Simulation summary

HSE predicts that a (101)-oriented surface of ZnBaSe$_{2}$ (P4$_{2}$/m) (12.8 Å thick film) has an E$_{vac}$ − E$_{CBM}$ of 3.00 eV.
GGA-PBEsol gives a (11-20) film of MgZn3Te4 (about 11 Å thick, with Se for the outermost Te) an E$_{vac}$ − E$_{CBM}$ of 3.42 eV.
r2SCAN+D3(BJ) predicts that the (010) surface of YHOSe (P21/m) (13.8 Å film) has an E$_{vac}$ − E$_{CBM}$ of 2.23 eV.
r2SCAN+D3(BJ) gives a (11$\bar{2}$0)-oriented surface of YKO$_{2}$ (P6$_{3}$/mmc) (5.1 Å thick film) an E$_{vac}$ − E$_{CBM}$ of 1.04 eV.
r²SCAN gives an atomically thin sheet of Pt$_{2}$MnSe$_{6}$ (C2/m) (1-layer slab) an E$_{vac}$ − E$_{CBM}$ of 4.86 eV.
N12 predicts that a (110)-oriented surface of Zn$_{2}$MgTe$_{3}$ (Cmc2$_{1}$) (12.8 Å thick film) has an E$_{vac}$ − E$_{CBM}$ of 3.21 eV.
HISS gives the (100) surface of Cd2HgTe3 (Pmn21) (9.2 Å film) an E$_{vac}$ − E$_{CBM}$ of 3.79 eV.
revTPSS gives a (11$\bar{2}$0)-oriented surface of BiBaLi (P6$_{3}$/mmc) (9.9 Å thick film) an E$_{vac}$ − E$_{CBM}$ of 2.51 eV.
HSE predicts that an atomically thin sheet of TeSe$_{2}$ has an E$_{vac}$ − E$_{CBM}$ of 5.07 eV.
GGA-PBEsol predicts that a (001)-oriented surface of InKGe$_{2}$O$_{6}$ (C2/c) (8.2 Å thick film) has an E$_{vac}$ − E$_{CBM}$ of 4.86 eV.
r²SCAN gives the (11-20) surface of In3Al2N4As (R3m) (7.0 Å film) an E$_{vac}$ − E$_{CBM}$ of 4.51 eV.
SG4 predicts that a (11$\bar{2}$0)-oriented surface of YLi$_{2}$O$_{6}$I (R$\bar{3}$) (5.1 Å thick film) has an E$_{vac}$ − E$_{CBM}$ of 4.57 eV.
rev-vdW-DF2 gives a (010)-oriented surface of Ca$_{5}$SrS$_{6}$ (C2/m) (12.1 Å thick film) an E$_{vac}$ − E$_{CBM}$ of 2.75 eV.
r²SCAN gives Se replacing Br ($\mathrm{Se_{Br}}$) in a sheet of CaOBr (substitution level 1/8) (remark: doubtful) an E$_{vac}$ − E$_{CBM}$ of 6.52 eV.
PBEsol+SOC gives the (100) surface of Zn2Cr3O8 (C2/m) (9.5 Å film) an E$_{vac}$ − E$_{CBM}$ of 5.24 eV.
TM predicts that the (010) surface of In4GaP4Sb (Imm2) (4.2 Å film) has an E$_{vac}$ − E$_{CBM}$ of 3.92 eV.
PBEsol+U+D3(BJ) predicts that the (100) surface of Li5CuO4 (P-1) (6.6 Å film) has an E$_{vac}$ − E$_{CBM}$ of 3.06 eV.
rSCAN gives a (100)-oriented surface of ordered MgS$_{0.8}$Se$_{0.2}$ (I4/mmm) (5.6 Å thick film) an E$_{vac}$ − E$_{CBM}$ of 3.85 eV.
GGA-PBEsol predicts that a (010)-oriented surface of HgBeS$_{2}$ (Pmn2$_{1}$) (22.9 Å thick film) has an E$_{vac}$ − E$_{CBM}$ of 4.36 eV.
GGA-PBEsol predicts that a (001)-cut slab of Pb$_{2}$O$_{3}$ (t ≈ 9 Å, outermost Pb atoms replaced with Ge) has an E$_{vac}$ − E$_{CBM}$ of 5.46 eV.
WC gives the (100) surface of Zr2PdSe6 (C2/m) (9.9 Å film) an E$_{vac}$ − E$_{CBM}$ of 4.93 eV.
HSE12s gives a (100)-oriented surface of PtCs$_{2}$H$_{4}$ (P4$_{2}$/mnm) (6.1 Å thick film) an E$_{vac}$ − E$_{CBM}$ of 0.89 eV.
HSE gives a neutral Sn vacancy in a sheet of PdSnSe4 (36-atom cell) an E$_{vac}$ − E$_{CBM}$ of 4.94 eV.
r²SCAN gives a (110)-oriented surface of RuCaBa$_{2}$O$_{6}$ (Fm$\bar{3}$m) (5.9 Å thick film) (remark: not the ground state) an E$_{vac}$ − E$_{CBM}$ of 3.53 eV.